DFT results

F interstitial located at the Sigma 5 (210)[001] symmetric tilt boundary in fluorite NiSi2, solute coverage of one atom per 1.30 nm² by RPBE (remark: not checked against measurements) => interstitial segregation energy from bulk NiSi2 at the lowest-energy segregation site (negative if exothermic) -1.95 eV